At the rev-vdW-DF2 level, Ir(C2H4)2(acac)* on Ir(111) with 15.5 pre-adsorbed Zn* per nm² (1.61 nm² cell, acac: acetylacetonate) shows a net atoms-in-molecules (AIM) charge of the adsorbate of -0.07 e, an adsorption-induced work function change of -0.45 eV and a harmonic ν_max of the adsorbate of 3102 cm⁻¹.